Simulation summary

BEEF-vdW gives SiSe (P63mc) an enthalpy of formation of 0.29 eV atom⁻¹. BEEF-vdW predicts that Cd2STe (R3m) (R3m order with 12% unlike pairs) has an enthalpy of formation of -0.53 eV atom⁻¹. HSE06 predicts that monoclinic Ag2SiS3 (Cc) has an enthalpy of formation of -0.46 eV atom⁻¹. OFR2 predicts that orthorhombic Pd2CeCaAs2 (Pmma) (remark: doubtful: it includes the strain energy of another functional's geometry) has an enthalpy of formation of -1.11 eV atom⁻¹. PET-OMat-S (machine-learned potential) gives orthorhombic Al3RuNi (Cmmm) an enthalpy of formation of -0.57 eV atom⁻¹. LAK gives monoclinic Ni3SbI3 (Pm) (remark: doubtful: it includes the strain energy of another functional's geometry) an enthalpy of formation of -0.07 eV atom⁻¹. PET-MAD-S 1.6 (machine-learned potential) gives trigonal Al5Ga3N7As (P3m1) an enthalpy of formation of -1.01 eV atom⁻¹. HSE06 gives tetragonal LuLiH4 (I41/a) (remark: doubtful: it includes the strain energy of another functional's geometry) an enthalpy of formation of -0.53 eV atom⁻¹. PBEsol predicts that trigonal Zn4PbMgTe6 (P3m1) has an enthalpy of formation of -0.39 eV atom⁻¹. LDA gives Pb4HgSeTe4 (I4mm) an enthalpy of formation of -0.30 eV atom⁻¹. PET-OMat-S (machine-learned potential) gives orthorhombic Ga6Co5V (Immm) an enthalpy of formation of -0.21 eV atom⁻¹. RPA@PBEsol predicts that orthorhombic RhCo2Fe (Pmm2) (remark: not the ground state; doubtful: it includes the strain energy of another functional's geometry) has an enthalpy of formation of 0.02 eV atom⁻¹. r²SCAN gives rhombohedral Mg3S2Se (R3m) an enthalpy of formation of -1.59 eV atom⁻¹. HSE06 gives monoclinic NbRb3CO8 (Cm) an enthalpy of formation of -1.80 eV atom⁻¹. PBEsol gives monoclinic Sn3Ge5Te8 (Cm) an enthalpy of formation of -0.16 eV atom⁻¹. r²SCAN predicts that rhombohedral AuCs5AsP (R-3m) (R-3m ordered phase, 0% dissimilar pairs) has an enthalpy of formation of -0.50 eV atom⁻¹.